DFT results

At the r²SCAN level, a Cu atom occupying a Zn lattice site (site 1 of 4) in ZrTi₃Zn₈ in No. 156 (sublattice concentration 1/24) shows a lattice constant a of 5.069 Å, a lattice constant c of 8.184 Å, a mean distance from the doped site to its 6 nearest neighbours of 2.483 Å and a change in volume per atom of -0.418 %.
According to MACE-MPA-0 (machine-learned potential), Zr₃MoRu₂Si₃ in No. 38 has a shear modulus (Hill average) of 92.44 GPa, a Young's modulus (Hill average) of 239.4 GPa, a Poisson's ratio (Hill average) of 0.295, a longitudinal speed of sound in a polycrystal of 6.540 km/s, a transverse speed of sound in a polycrystal of 3.527 km/s and an elastic Debye temperature of 462.4 K.